compound	symmetry	theory	result
ZrNb(PO4)3	R3c	r²SCAN	minimum phosphorus–oxygen bond distance d_min 1.51 Å; minimum niobium–oxygen bond distance d_min 1.95 Å; minimum zirconium–oxygen bond distance d_min 2.05 Å
Ca2Rh3ZnGa4	No. 115	r²SCAN	minimum rhodium–gallium bond distance d_min 2.48 Å; minimum zinc–gallium bond distance d_min 2.52 Å; minimum calcium–rhodium bond distance d_min 3.14 Å
YNiCu	No. 51	r²SCAN	closest Ni–Ni contact distance 2.31 Å; minimum nickel–copper bond distance d_min 2.37 Å; minimum yttrium–nickel bond distance d_min 2.92 Å
La2NiGa8	No. 123	r²SCAN	minimum nickel–gallium bond distance d_min 2.53 Å; closest Ga–Ga contact distance 2.56 Å; minimum lanthanum–gallium bond distance d_min 3.09 Å
KEuS2	No. 166	r²SCAN+rVV10	minimum europium–sulfur bond distance d_min 2.82 Å; minimum potassium–sulfur bond distance d_min 3.20 Å
MnCr2TiO6	No. 146	r²SCAN+U	minimum titanium–oxygen bond distance d_min 1.91 Å; minimum chromium–oxygen bond distance d_min 1.96 Å; minimum manganese–oxygen bond distance d_min 2.05 Å
RbLi4Cu3F12	No. 204	r²SCAN	minimum copper–fluorine bond distance d_min 1.85 Å; minimum lithium–fluorine bond distance d_min 2.05 Å; minimum rubidium–fluorine bond distance d_min 2.78 Å
Nb6ZnIn	Cmmm	r²SCAN	minimum niobium–zinc bond distance d_min 2.79 Å; closest Nb–Nb contact distance 2.82 Å; minimum niobium–indium bond distance d_min 2.87 Å
CuZn2TeO6	No. 14	r²SCAN	minimum copper–oxygen bond distance d_min 1.86 Å; minimum tellurium–oxygen bond distance d_min 1.91 Å; minimum zinc–oxygen bond distance d_min 2.01 Å
Ta6RuRh	No. 139	r²SCAN	minimum tantalum–rhodium bond distance d_min 2.78 Å; minimum tantalum–ruthenium bond distance d_min 2.78 Å; closest Ta–Ta contact distance 2.82 Å
Y5IrSe4	No. 139	r²SCAN	minimum yttrium–iridium bond distance d_min 2.66 Å; minimum yttrium–selenium bond distance d_min 2.89 Å
PrDyCrN4	No. 11	r²SCAN	minimum chromium–nitrogen bond distance d_min 1.69 Å; minimum dysprosium–nitrogen bond distance d_min 2.34 Å; minimum praseodymium–nitrogen bond distance d_min 2.52 Å
MgFeZn	Imma	r²SCAN	minimum iron–zinc bond distance d_min 2.53 Å; minimum magnesium–iron bond distance d_min 2.92 Å
Mg2ZrPt	No. 63	r²SCAN	minimum magnesium–platinum bond distance d_min 2.68 Å; minimum zirconium–platinum bond distance d_min 2.75 Å
K3UGe2O8	P-3m1	r²SCAN+U	minimum germanium–oxygen bond distance d_min 1.67 Å; minimum uranium–oxygen bond distance d_min 2.14 Å; minimum potassium–oxygen bond distance d_min 2.46 Å
Sc2NiGa2	No. 38	r²SCAN	minimum nickel–gallium bond distance d_min 2.42 Å; minimum scandium–nickel bond distance d_min 2.71 Å; minimum scandium–gallium bond distance d_min 2.77 Å
NaSrZn2F8	No. 82	r²SCAN	minimum zinc–fluorine bond distance d_min 1.87 Å; minimum sodium–fluorine bond distance d_min 2.39 Å; minimum strontium–fluorine bond distance d_min 2.43 Å
VPd2Pt4	No. 12	r²SCAN	minimum palladium–platinum bond distance d_min 2.70 Å; minimum vanadium–platinum bond distance d_min 2.72 Å
Ba3Sb2	P-3m1	r²SCAN+rVV10	minimum barium–antimony bond distance d_min 3.46 Å
Sr2LaSi4	No. 71	r²SCAN	closest Si–Si contact distance 2.37 Å; minimum strontium–silicon bond distance d_min 3.19 Å; minimum lanthanum–silicon bond distance d_min 3.29 Å
Y6Si2PSe3	C2/m	r²SCAN	minimum yttrium–silicon bond distance d_min 2.81 Å; minimum yttrium–phosphorus bond distance d_min 2.83 Å; minimum yttrium–selenium bond distance d_min 2.96 Å
SrGeN2	No. 14	r²SCAN	minimum germanium–nitrogen bond distance d_min 1.83 Å; minimum strontium–nitrogen bond distance d_min 2.52 Å
SrPtAuGa2	No. 129	r²SCAN	minimum platinum–gallium bond distance d_min 2.53 Å; minimum gold–gallium bond distance d_min 2.61 Å; minimum strontium–gold bond distance d_min 3.35 Å
PdPtGe	No. 189	r²SCAN	minimum platinum–germanium bond distance d_min 2.44 Å; minimum palladium–germanium bond distance d_min 2.61 Å
ordered SrZn2Sn0.5Ge1.5	No. 115	r²SCAN	minimum zinc–germanium bond distance d_min 2.46 Å; minimum zinc–tin bond distance d_min 2.70 Å; minimum strontium–germanium bond distance d_min 3.35 Å
AgPd2AuF8	No. 2	r²SCAN+rVV10	minimum palladium–fluorine bond distance d_min 1.96 Å; minimum gold–fluorine bond distance d_min 2.12 Å; minimum silver–fluorine bond distance d_min 2.15 Å
MnFeGe	No. 59	r²SCAN	minimum iron–germanium bond distance d_min 2.46 Å; minimum manganese–germanium bond distance d_min 2.54 Å
Mg2Ni5CuB2	No. 127	r²SCAN	minimum nickel–boron bond distance d_min 2.03 Å; minimum magnesium–boron bond distance d_min 2.42 Å; minimum nickel–copper bond distance d_min 2.46 Å
Ti3Fe	Cmcm	r²SCAN	minimum titanium–iron bond distance d_min 2.42 Å
Ba2PtIn	No. 38	r²SCAN	minimum platinum–indium bond distance d_min 2.71 Å; minimum barium–platinum bond distance d_min 3.27 Å; minimum barium–indium bond distance d_min 3.47 Å
FeCu3Zn4	P4/mmm	r²SCAN	minimum copper–zinc bond distance d_min 2.57 Å; minimum iron–zinc bond distance d_min 2.63 Å
(C6H10N2)Cl2	No. 2	r²SCAN+rVV10	minimum hydrogen–nitrogen bond distance d_min 1.04 Å; minimum carbon–hydrogen bond distance d_min 1.08 Å; closest C–C contact distance 1.39 Å; minimum hydrogen–chlorine bond distance d_min 2.12 Å